1. Pb₄CdSe₃Te₂ in R-3m: optB88-vdW average electron effective mass 0.18 m_e
2. ordered Al₀.₈Ga₀.₂P in I-4: PBEsol+D3 (remark: doubtful) average electron effective mass 0.32 m_e
3. Ag₂SiSeTe₂ in Cmc2₁: optB88-vdW (remark: doubtful: the gap is so narrow that the bands may be inverted) average electron effective mass 0.09 m_e
4. As₂SeOBr₂ in Pm: rVV10 average electron effective mass 0.42 m_e